Within PBEsol, the band of the O-H stretch of weakly hydrogen-bonded OH bonded to Si (one mode per cell) at the reacting site after the step O-H* + MoO2Cl2 → O-MoO2Cl* + HCl on Si(111) with a full monolayer of OH groups in on-top sites (lateral cell size 1.2 nm²) (remark: an idealized termination; the product may have lower forms) is found to have a harmonic vibrational frequency of 3499 cm⁻¹.

The band of the rock of CH3 bonded to C (mixed with the C-C stretch of CH3 bonded to C; 2 modes per cell) at the reacting site after the step O-H* + Ru(EtCp)(dmpd) → O-Ru(EtCp)* + Hdmpd (dmpd = 2,4-dimethylpentadienyl) on α-cristobalite SiO2(101) with 4.9 single silanols per nm² (1.6 nm² cell) was studied in r²SCAN+rVV10 (remark: such values missed their lab check in r2SCAN+rVV10; the product may have lower forms), where its intensity-weighted centroid of the harmonic frequencies equals 1077 cm⁻¹ and its harmonic band position after H → D exchange equals 889 cm⁻¹.

The band of the antisymmetric C-H stretch of CH3 bonded to Sn (4 modes per cell) at the reacting site after the step O-SnMe3* + H2O → O-SnMe2(OH)* + CH4 (earlier: SnMe4 binds at O-H and loses Me as CH4) on amorphous InGaZnO4 with 6.9 OH per nm² (1.2 nm² cell) was studied in r²SCAN+rVV10 (remark: such values missed their lab check in r2SCAN+rVV10; one small patch, and a learned potential made the glass; the product may have lower forms), where its intensity-weighted centroid of the harmonic frequencies equals 3135 cm⁻¹, its Morse-corrected vibrational frequency equals 3007 cm⁻¹ and its harmonic band position after H → D exchange equals 2324 cm⁻¹.

Within r2SCAN, an O atom occupying an As lattice site complexed with a Si atom occupying an Al lattice site in zinc-blende AlAs [F-43m] (charge 0, C3v symmetry, local vibrational mode: the 2nd highest of 8, mostly of atoms other than the defect's O and Si) (remark: may lie within the host's longitudinal optical band) is found to have a harmonic frequency of 415 cm⁻¹ and a harmonic vibrational frequency (64-site supercell, single k-point) of 415 cm⁻¹.